{"formula": "GaN", "case": "Ga-site vacancy paired with Be at the Ga position (V_Ga–Be_Ga), charge -1, spin 3/2, about C1 symmetry, nucleus: N with 3 Ga at 1.92 to 1.93 Å, 3.62 Å from the atom with the most spin, mean of 2 alike", "xc": "HSE06", "isotropic ¹⁴N hfcc [MHz]": 12.0, "¹⁴N anisotropic hyperfine constant b (A∥ = a + 2b) [MHz]": 12.5, "CQ(¹⁴N) [MHz]": 4.01, "asymmetry parameter of the electric-field-gradient (EFG) tensor": 0.02, "local spin population from Voronoi analysis [electrons]": 0.821, "s-projected spin magnetization within the atom's PAW sphere [electrons]": 0.023}
{"formula": "beta-Si₃N₄", "sg": "P6₃/m", "case": "Rh at the Si position (Rh_Si), charge 0, spin 1/2, about Cs symmetry, nucleus: N with 2 Si at 1.73 Å and 1 Rh at 2.00 Å, 2.0 Å from the atom with the most spin", "xc": "r²SCAN on HSE06 geometries", "remark": "in a test radical the isotropic part was over 25% off the all-electron value", "isotropic ¹⁴N hfcc [MHz]": 2.83, "¹⁴N anisotropic hyperfine constant b (A∥ = a + 2b) [MHz]": 3.78}
{"formula": "hexagonal BN", "case": "N-site vacancy paired with Al at the B position (V_N–Al_B), at the measured lattice, charge 0, spin 1/2, about C2 symmetry, nucleus: N with 3 B at 1.43 to 1.46 Å, 1.43 Å from the atom with the most spin, mean of 2 alike", "xc": "DD-PBE0 on HSE06 geometries", "isotropic ¹⁴N hfcc [MHz]": 1.91, "¹⁴N anisotropic hyperfine constant b (A∥ = a + 2b) [MHz]": 0.84, "CQ(¹⁴N) [MHz]": -0.42, "local spin population from Voronoi analysis [electrons]": 0.004}
{"formula": "wurtzite AlN", "sg": "P63mc", "case": "Tc on Al's site, charge +1, spin 1/2, about Cs symmetry, nucleus: N with 3 Al at 1.90 to 1.92 Å and 1 Tc at 1.96 Å, 1.96 Å from the atom with the most spin, mean of 2 alike", "xc": "DD-PBE0 on HSE06 geometries", "isotropic ¹⁴N hfcc [MHz]": -1.85, "¹⁴N anisotropic hyperfine constant b (A∥ = a + 2b) [MHz]": 1.88, "CQ(¹⁴N) [MHz]": -1.32, "local spin population from Voronoi analysis [electrons]": 0.021}